Calculated properties

GaMe3 adsorbed on bare amorphous Al2O3, coverage 0.90 per nm², reacted: split into GaC2H6 (on O) and CH3 (on Al), 1 Ga-C bond opened by r²SCAN+rVV10 (remark: not checked against measurements; one small patch, and a learned potential made the glass; other products may be lower) => reactive adsorption energy from the gas (negative if exothermic) -2.38 eV
SiMe4 adsorbed on bare rutile SnO2(110), coverage 0.78 per nm², reacted: split into SiC3H9 (on O) and CH3O (with O from the surface, unbound), 1 Si-C bond opened by rev-vdW-DF2//r²SCAN+rVV10 (remark: not checked against measurements; electrons probably enter the slab's conduction band, so it's sensitive to the cell and method; depends on the slab's thickness; other products may be lower) => reactive adsorption energy from the gas (negative if exothermic) -1.12 eV